{"formula": "P-3m1 ThCu2P2(0001)/R-3m bismuth telluride (0001) heterojunction", "xc": "r2SCAN+rVV10 with HSE06 band edges", "barrier height for holes going from ThCu2P2 to Bi2Te3 [eV]": 0.641, "barrier height for electrons going from Bi2Te3 to ThCu2P2 [eV]": 0.728}
{"formula": "I-42d copper indium sulfide (101)/Pnnm iron diarsenide (001) heterojunction", "xc": "r2SCAN+rVV10 with HSE06 band edges", "barrier height for holes going from CuInS2 to FeAs2 [eV]": -0.167, "barrier height for electrons going from FeAs2 to CuInS2 [eV]": -0.303}
{"formula": "Im-3m Ir3Ge7(100) on a P42/nmc mercuric iodide (001) substrate", "xc": "r2SCAN+rVV10", "remark": "this method failed a lab check: work of separation", "work of interfacial separation [J/m2]": 0.602}
{"formula": "antimony(0001) in contact with lanthanum oxybromide (001)", "xc": "r2SCAN+rVV10", "remark": "this method failed a lab check: a work of adhesion's change between two substrates", "work of separation (WoS) [J/m2]": 0.190}
{"formula": "MoxW1−xS2 (x = 0.75)/In2Se3-tet bilayer", "xc": "r2SCAN+rVV10 with HSE06 band edges", "barrier height for electrons going from In2Se3-tet to Mo0.75W0.25S2 [eV]": -0.106}
{"formula": "P4/mmm NbRu(111) on C2/c ZrMo2O8(20-1)", "xc": "r2SCAN+rVV10", "remark": "this method failed a lab check: work of separation", "work of interfacial separation [J/m2]": 2.81}
{"formula": "I4/mmm tin(IV) fluoride (001) on a Fm-3m barium selenide (100) substrate", "xc": "r2SCAN+rVV10", "work of interfacial separation [J/m2]": 0.366, "closest atomic contact across the interface [angstrom]": 2.64, "interface dipole potential [eV]": 2.64}
{"formula": "P63/mmc tungsten diselenide (0001)/P42/mnm germanium dioxide (100) heterojunction", "xc": "r2SCAN+rVV10 with HSE06 band edges", "barrier height for holes going from WSe2 to GeO2 [eV]": 3.89, "barrier height for electrons going from GeO2 to WSe2 [eV]": 1.55}